DFT results

With PET-OMAD-S (machine-learned potential), we obtain for tetragonal Al2MgS2Se2 in I41md (+3.6% (001) biaxial strain, out-of-plane dimension fixed) an energy relative to the unstrained cell of 23.74 meV/atom and a mean in-plane stress, positive in tension of 4.780 GPa. Calculations on anti-Ruddlesden-Popper Ba4OSb2 in I4/mmm (uniaxially strained by -1.5% along [110]) with MACE-MPA-0 (machine-learned potential) yield an energy relative to the unstrained cell of 1.432 meV/atom and a uniaxial stress, positive in tension of -0.829 GPa. Calculations on monoclinic Al5As6Ga in Cm (uniaxially strained by -2% along [100]) with PBE yield an energy relative to the unstrained cell of 3.011 meV/atom and a uniaxial stress, positive in tension of -2.008 GPa. Calculations on monoclinic HfO2 in P21/c (+2% biaxial strain in the (001) plane, other dimensions held) with PET-OMat-S (machine-learned potential) yield an energy relative to the unstrained cell of 14.40 meV/atom and a mean in-plane stress, positive in tension of 9.368 GPa. Calculations on CuPt-ordered As2GaIn (biaxially strained by -1% in the (0001) plane) with PBE yield an energy relative to the unstrained cell of 1.942 meV/atom and a mean in-plane stress, positive in tension of -1.189 GPa. With PBE, we obtain for trigonal AlInN2 in P3m1 (uniaxially strained by +2% along [0001]) an energy relative to the unstrained cell of 4.451 meV/atom and a uniaxial stress, positive in tension of 5.535 GPa. Calculations on orthorhombic NaNbO3 (sodium niobate) in Pna21 (biaxially strained by -1.5% in the (001) plane) with PET-OMat-S+D3(BJ) (machine-learned potential) yield an energy relative to the unstrained cell of 3.744 meV/atom and a mean in-plane stress, positive in tension of -3.489 GPa. Calculations on Mo4S7Se in Cm (+1% uniaxial strain along [010]) with PBE+D3(BJ) yield an energy relative to the unstrained cell of 1.014 meV/atom and a uniaxial stress, positive in tension of 2.021 GPa. With PET-MAD-S 1.6 (machine-learned potential), we obtain for TaNbMoP3 in P3m1 (+2% biaxial strain in the (0001) plane, other dimensions held) an energy relative to the unstrained cell of 13.83 meV/atom and a mean in-plane stress, positive in tension of 7.024 GPa. Calculations on hexagonal FeGeRh in P-62m (shear strain of +6.75% between the [11-20] and [1-100] directions) with PET-OMat-S (machine-learned potential) yield an energy relative to the unstrained cell of 9.196 meV/atom and a shear stress of 3.017 GPa. With PBEsol, we obtain for monoclinic Ge4Ni2PdPt in Pm (biaxially strained by -1% in the (001) plane) an energy relative to the unstrained cell of 2.170 meV/atom and a mean in-plane stress, positive in tension of -2.321 GPa. With PET-OMat-S+D3(BJ) (machine-learned potential), we obtain for Na2CoGaO4 in C2/m (+2.4% uniaxial strain along [010]) an energy relative to the unstrained cell of 4.205 meV/atom and a uniaxial stress, positive in tension of 5.751 GPa.